Computed values

amorphous silicon oxycarbide with 9% C and no H (modelled as Si42C10O64), reaction Si-C + CH3OH → Si-OCH3 + H-C of one molecule with one Si-C bond, at one 2.05 Å bond picked for a low transition state, with the attacked Si bonded to 2 O and 2 C, and the leaving C to 4 Si at angles of 100°, 101° and 113° to the bond, before the molecule comes
functional: r²SCAN+rVV10
remark: the glass is a bond-switching model
q_Bader(attacked Si): 2.95 e
Bader charge on the leaving C atom: -2.66 e

4H-SiC, Mg on the Si site complexed with B on the Si site (Mg_Si–B_Si), 4H polytype, charge +1, spin 1, on the quasi-cubic site of Si and the quasi-cubic site of Si, about C1 symmetry, nucleus: Mg with 4 C at 2.15 to 2.29 Å, part of the defect, 2.15 Å from the atom with the most spin
functional: r²SCAN on HSE06 geometries
remark: the isotropic part lacks core polarization
A_iso(²⁵Mg): 9.03 MHz
anisotropic ²⁵Mg hyperfine coupling constant b (A∥ = a + 2b): 1.20 MHz

reaction TiI4* → TiI3* + I* on Al-terminated γ-TiAl(110) precovered with 3.7 CH3CH(CH2)CH3 per nm², slab cell with a surface area of 1.37 nm²
functional: RPBE//rev-vdW-DF2
remark: the surface itself rearranges; the layer rearranges into a higher form than its reference, and a lower one may exist; may include a further rebuilding of the surface; it binds differently on the clean surface; DFT didn't follow the whole path; the clean surface's value is doubtful
ΔETS relative to the clean surface (gas-phase reference for both): 3.69 eV

reduction half-reaction of [TeO2F4]²⁻ in aqueous solution, [TeO2F4]²⁻ + 2 H⁺ + 2 e⁻ → [TeOF4]²⁻ + H2O
functional: ωB97M-V/SMD//B3LYP-D4 with 12 explicit outer waters plus a DLPNO-CCSD(T) correction found without them
remark: the method's mean absolute error on like measurements is 0.08 V
standard half-cell reduction potential versus SHE: 1.10 V

a-InZnO (In:Zn = 1:5), O atom (of a hydroxyl; neighbours Zn at 2.00 Å (which has 5 O), Zn at 2.00 Å (4 O), Zn at 2.02 Å (4 O); H at 1.022 Å; 1.02 Å from the defect) at interstitial H (charge +1; as a hydroxyl; nearest metals Zn at 2.4 Å, Zn at 2.4 Å, Zn at 2.4 Å, Zn at 2.5 Å and Zn at 2.5 Å), broadening width 1 eV, energies corrected to reproduce the experimental peak in ZnO
functional: r²SCAN with half a core hole
remark: not checked against measurements; a learned potential made the glass
absolute height of the 1st of 2 peaks in the oxygen K-edge absorption spectrum: 1.00 Mb
O K-edge XANES peak height (absolute cross section, 2nd of 2 peaks): 1.70 Mb

lanthanum and tantalum co-doped ZrO2, antipolar orthorhombic phase (Pbca), at 6.25% and 6.25% of cation sites, respectively, epitaxially strained to the (001) plane of the polar phase at +2% biaxial strain, in its own lowest-energy orientation, single Zr28La2Ta2O64 SQS
functional: r²SCAN+rVV10
La effective coordination number: 6.9
average bond length of La: 2.396 Å
Zr effective coordination number: 6.7
average bond length of Zr: 2.165 Å
Ta effective coordination number: 6.7
average bond length of Ta: 2.063 Å

gaseous BH2(SMe), name: (methanethiolato)borane
functional: binary-encounter-Bethe (BEB) theory on G0W0 levels//ωB97X-D3(BJ)
remark: not checked against measurements
100 eV total electron ionisation (EI) cross-section: 9.16 Å²
200 eV total electron ionisation (EI) cross-section: 6.97 Å²
500 eV total electron ionisation (EI) cross-section: 3.96 Å²
1000 eV total electron ionisation (EI) cross-section: 2.37 Å²

zircon (ZrSiO4), Y on the Zr site complexed with F on the O site (Y_Zr–F_O), charge +1, spin 1/2, about C1 symmetry, nucleus: O with 1 Si at 1.66 Å and 2 Zr at 2.23 to 2.28 Å, 2.44 Å from the atom with the most spin
functional: DFT-HSE06
isotropic ¹⁷O HFCC: -41.4 MHz
A_dip(¹⁷O) (A∥ = A_iso + 2A_dip): -51.0 MHz
atomic spin population (Voronoi partitioning): 0.309 electrons
s contribution to the site's PAW-sphere spin magnetisation: 0.007 electrons
net p-electron spin within the atom's projector augmented-wave sphere: 0.267 electrons

I adsorbed on clean Si(100)-p(2×2) with tilted dimers, 8.5 atoms/nm², removal of one surface atom as SiI2(g), 1.18 nm² slab cell
functional: RPBE//r²SCAN+rVV10
remark: not checked against measurements; a rebuilt layer, which a real surface needn't reach; an upper bound
E_removal (easiest site found, any ligands from the surface): -0.58 eV

adsorbed SiH3CH3 on Si-terminated NbSi2(10-12) carrying 6.5 pre-adsorbed Br per nm², slab cell with a surface area of 1.53 nm²
functional: optB88-vdW//rev-vdW-DF2
remark: the same calculation in rev-vdW-DF2 missed its lab check on clean surfaces; the surface itself rearranges; an adsorbed state may be short-lived; it binds differently on the clean surface
E_ads − E_ads(clean surface), positive if weaker: 0.33 eV

metal-ferroelectric-metal stack of (001)-oriented P4mm KNbO3 and Fe(001) electrodes at zero bias, 17-cation-plane film with KO terminations, bcc Fe matched to the film in-plane lattice, sharp interfaces, single domain, planes counted along the polarization direction
functional: r²SCAN+rVV10
remark: not checked against measurements
polar cation–anion offset (out of plane, cation plane no. 13): 0.05 Å
polar cation–anion offset (out of plane, cation plane no. 14): 0.09 Å
polar cation–anion offset (out of plane, cation plane no. 15): 0.03 Å
polar cation–anion offset (out of plane, cation plane no. 16): 0.09 Å
polar cation–anion offset (out of plane, cation plane no. 17): -0.22 Å

Mg_5 on clean rutile TiO2(110), unreacted on the surface
functional: DFT-PBEsol
remark: the same calculation in r2SCAN+rVV10 missed its lab check; a larger cell may hold a lower, longer shape; depends on the slab's thickness
flat-lying to heaped or upright conversion energy: -0.16 eV

Co at the coincidence interface of Rh(111) with bcc Ta(110), areal solute density 1/0.75 nm⁻², commensurate 6:5 surface cells, θ = 19.5°, ε(Ta) = -0.4%, -2.4%
functional: DFT-PBEsol
remark: not checked against measurements; an idealized interface, with no sites tried inside the Ta
segregation energy at the most stable site, relative to a substitutional site in bulk Rh (negative = favorable segregation): -0.05 eV

a-InZnO (In:Zn = 1:3), In atom (bonded to 5 O; to 6 O without the defect; 3.79 Å from the defect) at an O vacancy (charge 0; the missing O was bonded to 2 In and 2 Zn; nearest metals In at 1.5 Å, In at 2.0 Å, Zn at 2.5 Å, Zn at 2.9 Å and Zn at 3.0 Å)
functional: DFT-r2SCAN
remark: not checked against measurements; a learned potential made the glass; includes a lasting rearrangement of the glass; with the core hole its sign may differ
initial-state indium 1s core-electron binding energy minus its mean value in the film without defects: 0.19 eV
defect-induced initial-state shift in the In 1s binding energy of the same atom: 0.17 eV

AlBr2I* → AlBr2* + I* over the clean Al-terminated D023-ZrAl3(110) surface
functional: optB88-vdW//rev-vdW-DF2
remark: this method puts whole depositions too far uphill
ΔEr (each adsorbed species calculated separately): -0.15 eV

model 2 of the SiO2/Si(001) interface, Si atom (bonded to 1 H at 1.50 Å, 2 O at 1.64 Å and 1 Si at 2.28 Å; bonded to the added H; 0.5 Å into the amorphous SiO2 from the interface) at interstitial H (charge 0; spin moment 1 μB; 0.1 Å into the Si from the interface) in a stack
functional: r²SCAN ΔSCF on HSE06 geometries
remark: atoms' shifts narrowly missed their lab check; one small model of the interface; the mean of any spin-split line; the frozen core made Si's shifts 12% too large in test molecules; includes this model's interface dipole
ΔBE(Si 2p) vs. the interior mean of defect-free Si: 1.91 eV

β-Si3N4(0001) (NH2: 6.0 nm⁻², NH: 6.0 nm⁻²), band of the Si-N stretch of NH2 bonded to Hf and Si (the higher in wavenumber of 2 such; one mode per cell) at the reacting site after the step N-H* + N-Hf(NH2)3* → (N)2Hf(NH2)2* + NH3 (earlier: HfCl4 binds at N-H and loses Cl as HCl, then NH3 replaces the grafted group's Cl with NH2, releasing HCl (three times)), 1.5 nm² per periodic cell
functional: r²SCAN+rVV10
remark: such values missed their lab check in r2SCAN+rVV10; the product may have lower forms
harmonic wavenumber: 812 cm-1
harmonic band position after H → D exchange: 779 cm-1

wurtzite CdSe (space group P63mc), interstitial Pt
functional: r²SCAN+rVV10
dNN(Pt–Se) at q = +2: 2.51 Å
dNN(Pt–Se) at q = +1: 2.38 Å

clean Ir(111), ordered monolayer of the carboxylic acid C12H24O2 (R-COOH → RCOO* + ½ H2, R = undecyl), areal density 3.93 nm⁻², 1-molecule supercell
functional: r²SCAN+rVV10 on rev-vdW-DF2 geometries
remark: not checked against measurements
work function of the unfunctionalized surface: 5.63 eV

diffusion of the interstitial H along the coincidence interface of tetragonal MoSi2(110) with β-Si3N4(0001), commensurate 3:1 interface supercell, rotated 29.9°, Si3N4 strained 3.1%/2.8%
functional: RPBE
remark: the same calculation in r2SCAN missed its lab check; an idealized interface; some host atoms leave their sites in the lowest form
barrier height for diffusive migration along [-111]: 1.38 eV
Ea for in-plane migration perpendicular to [-111]: 1.38 eV
excess migration barrier over bulk for the easiest direction: 1.02 eV
migration barrier in the easiest direction minus the bulk's, plus the segregation energy: -0.78 eV

I-terminated Ge(100)-(2×1), one I per dimer atom, etch step (*Ge)2(*GeI)GeI + Br(g) → (*Ge)2GeIBr + *GeI• (Br• breaking the Ge-Ge dimer bond), 1.28 nm² slab cell
functional: rev-vdW-DF2//r²SCAN+rVV10
remark: not checked against measurements; its electronic state is in doubt; other bonds change too; without the halogen atom's spin-orbit coupling
ΔE_rxn (separated reactants → product, most favourable site found): -1.17 eV

TiI4* + Al* → TiI3* + AlI* on Al-terminated Al3Ti(110) with an Al precoverage of 17.1 per nm², slab cell with a surface area of 1.4 nm²
functional: harmonic transition-state theory on rev-vdW-DF2
remark: this method missed its lab check on clean surfaces' barriers; an adsorbed state may be short-lived; it may split as it lands; the surface itself rearranges; the layer rearranges into a higher form than its reference, and a lower one may exist; only an estimate, as no saddle converged; may be too fast, as any rise to the separated fragments isn't counted
log₁₀(k1/s⁻¹), forward step, per site with θ = 1 for each adsorbed reactant, T = 200 °C: 12.1
log₁₀(k1/s⁻¹), forward step, per site with θ = 1 for each adsorbed reactant, T = 300 °C: 12.1
log₁₀(k1/s⁻¹), forward step, per site with θ = 1 for each adsorbed reactant, T = 400 °C: 12.2

alpha-Al2O3, N interstitial (N_i), total magnetic moment 1 μB for q = +2 and 2 μB for q = +1
functional: DFT-HSE06
remark: the same atoms are lower as another defect; one vibration describes it poorly; such barriers missed their lab check, and real ones can be far lower
classical hole capture barrier at charge +1 from the configuration coordinate diagram: 0.03 eV

a-GaZnO (Ga:Zn = 1:5), Zn atom (bonded to 4 O; 2.80 Å from the defect) at interstitial H (charge +1; as a hydroxyl; nearest metals Zn at 2.5 Å, Zn at 2.5 Å, Zn at 2.6 Å, Zn at 2.8 Å and Zn at 2.9 Å)
functional: LAK on r²SCAN geometries
remark: such values missed their lab check; a learned potential made the glass; includes a lasting rearrangement of the glass
⁶⁷Zn quadrupolar coupling constant C_Q: -12.0 MHz

ZnO (space group P63mc) doped with 2.6×10²¹ cm⁻³ Ge (6.25% of the Zn sublattice), periodic array of neutral dopants, undoped r2SCAN lattice, site symmetry m, no SOC
functional: TASK on r²SCAN geometries
remark: not checked against measurements
valence-band shift ΔEv relative to the undoped crystal, aligned at the host cores: -0.077 eV
Bloch character retained by the valence band edge: 66 %
percentage contribution of germanium to the valence band maximum (VBM): 0.6 %

Cl2 adsorbed on bare In0.5Ga0.5As(110), coverage 0.69 per nm², reacted: split into Cl (on In) and Cl (on As), 1 Cl-Cl bond opened
functional: HSE06-D3//r²SCAN+rVV10
remark: the same calculation in r2SCAN+rVV10 missed its lab check; the alloy is an ordered stand-in; other products may be lower
E_ads for reactive adsorption from the gas phase (negative if exothermic): -3.39 eV

clean Ru(0001), band of the antisymmetric C-H stretch of CH3 bonded to N (the 3rd highest in wavenumber of 3 such; one mode per cell) at the reacting site after the step Ta(NMe2)5 → Ta(NMe2)4* + NMe2*, 1.0 nm² per periodic cell
functional: rev-vdW-DF2
remark: not checked against measurements; the product may have lower forms
infrared intensity I⊥ (per cell, field perpendicular to the surface plane): 1.8 km/mol

amorphous In-Ga-Zn-O (In:Ga:Zn = 3:1:1), O atom (bonded to 2 In and 1 Ga; to 2 In, 1 Ga and 1 Zn without the defect; 2.29 Å from the defect) at an O vacancy (charge +2; the missing O was bonded to 1 In and 2 Ga; nearest metals Ga at 2.1 Å, Ga at 2.2 Å, In at 2.8 Å, In at 3.4 Å and In at 3.5 Å)
functional: DFT-r2SCAN
remark: not checked against measurements; a learned potential made the glass; without the cell's charged background, about 0.2 eV higher per unit of positive charge; with the core hole its sign may differ
initial-state oxygen 1s core-electron binding energy minus its mean value in the film without defects: -0.24 eV
defect-induced initial-state shift in the O 1s binding energy of the same atom: 0.14 eV

cyclo[CH(SiI3)CHCHCHCH]* → Cp(ads) + SiI3* on the Co/Si-terminated (110) surface of CoSi2
functional: harmonic transition-state theory on rev-vdW-DF2
remark: this method missed its lab check on barriers
base-10 logarithm of the forward reaction rate constant in s⁻¹ at 200 °C: 5.7
base-10 logarithm of the forward reaction rate constant in s⁻¹ at 300 °C: 7.3
base-10 logarithm of the forward reaction rate constant in s⁻¹ at 400 °C: 8.4
log10(k_rev/s⁻¹) at 300 °C, per site at unit coverages: -2.9
log10 of the reactive sticking coefficient at 300 °C: 0.0

a-InGaO (In:Ga = 2:1), O atom (bonded to 3 In and 1 Ga; 2.08 Å from the defect) at an O vacancy holding two H (charge +2; as one H on metal and a hydroxyl; the missing O was bonded to 1 In and 2 Ga; nearest metals Ga at 2.0 Å, Ga at 2.1 Å, In at 2.4 Å, In at 3.0 Å and Ga at 3.7 Å)
functional: DFT-r2SCAN
remark: such values missed their lab check; a learned potential made the glass
¹⁷O quadrupolar coupling constant C_Q: -2.36 MHz
asymmetry ηQ of the quadrupole coupling tensor: 0.10

zircon-type HfSiO4, vacancy on the O sublattice complexed with F on the O site (V_O–F_O), charge -2, spin 1/2, about Cs symmetry, nucleus: Hf with 6 O at 2.09 to 2.33 Å and 1 F at 2.23 Å, 3.4 Å from the atom with the most spin
functional: PBEsol on HSE06 geometries
remark: hardly checked against measurements for such a metal; the orbital term is left out, and may be large; the isotropic part lacks core polarization
isotropic hyperfine coupling constant of ¹⁷⁷Hf: -11.3 MHz
¹⁷⁷Hf anisotropic hyperfine parameter b (A∥ = a + 2b): -1.15 MHz

amorphous Ni50Ta50 with one Ta atom replaced by Si, averaged over sites
functional: DFT-r2SCAN
remark: a learned potential made the glass
QB(Si): -0.51 e
volume assigned to silicon by Bader partitioning of the charge density: 15.4 Å³
μ(Si): 0 μB
d_min(Si–X), X = any neighbouring atom: 2.29 Å